compound; symmetry; case; theory; remark; result
VWGe4; C2/m, #12; -; DFT-LDA; doubtful: it includes the strain energy of another functional's geometry; formation energy from the elements -0.1 eV/atom
A15 V3Co; -; Ru substituting for vanadium (Ru_V), 1/24 substitution; HSE06 hybrid DFT; -; energy of substitution 0.0 eV